Calculations on KLiBi2O6 (R32) with TPSS yield a computed lowest direct band-gap energy E_dir of 0.314 eV. Calculations on Pr2Mn6Fe11B3 (R-3m) with DFT (PBE) yield an atomic volume of 12.7 Å^3/atom. Calculations on Ga3AlB2N6 (Amm2) with rev-vdW-DF2 yield an electron effective mass of 0.34 m_0. Calculations on CdZrCSe (P3m1) (-1% uniaxial strain along [0001]) with DFT-LDA yield a strain-induced change in total energy of 0.560 meV per atom and a longitudinal stress in uniaxial tension (+) or compression (−) of -0.856 GPa.